Simulation summary

| crystal | case | functional | remark | log10 of the zero-point-energy-corrected forward reaction frequency in Hz (s⁻¹) at 125 °C | log10 of the zero-point-energy-corrected forward reaction frequency in Hz (s⁻¹) at 400 °C |
|---|---|---|---|---|---|
| near-interface Si dangling bond backed by three Si, HfO2 on Si(001) | 0.7 Å into the Si from interface 2, the lower (001) face of Si against HfO2, total charge 0, reaction: Si-H + NH3 → Si-NH2 + H2 | HSE06 + transition-state theory with a kT/h prefactor | one path at one site in one model; an end point may not be fully relaxed; more than one step, with one saddle converged; not checked against measurements | -0.7 | 5.1 |